First-principles data

At the r2SCAN level, interstitial Mo in diamond cubic Si (Fd-3m) shows a shortest Mo–Si bond length, q = +1 of 2.40 Å and a shortest Mo–Si bond length, q = 0 of 2.39 Å.
At the dielectric-dependent range-separated hybrid r2SCAN level, the Ti adatom on freestanding 1L β-arsenene (remark: such values missed their lab check) shows a trap level Et − Ev (0/-1) of 2.44 eV, a trap depth Ec − Et (0/-1) of 0.65 eV and a vacuum-aligned ε(0/-1) of -3.86 eV.
According to r2SCAN, an In atom (bonded to 5 O; 2.48 Å from the defect) at interstitial H (charge +1; as a hydroxyl; nearest metals Zn at 2.3 Å, In at 2.5 Å, In at 2.6 Å, Ga at 2.8 Å and Zn at 3.0 Å) in amorphous InGaZnO4 (remark: such values missed their lab check, which had only other elements; a learned potential made the glass) has a ¹¹⁵In nuclear quadrupole coupling constant (C_Q) of 276 MHz and an asymmetry parameter of the nuclear quadrupole interaction of 0.20.
At the PBE0-D3(BJ) level, the gas-phase reaction TiCl3(hfac) → TiCl3 + hfac (hfac: hexafluoroacetylacetonato) shows a d_min(Ti-O) to the leaving ligand in the reactant of 1.946 Å, a maximum Ti-O distance to the leaving ligand in the reactant of 2.076 Å, an overall Wiberg-Mayer bond order between the leaving ligand and the rest of the complex of 0.95, a Bader charge of the leaving ligand in the reactant of -0.63 e and a ΔE_elec for dissociation into unrelaxed fragments of 465 kJ mol⁻¹.